First-principles data

Compound; Space group; Method; Volume [Å³ per atom]
Mn16SnGe; C2/m; HSEsol; 10.7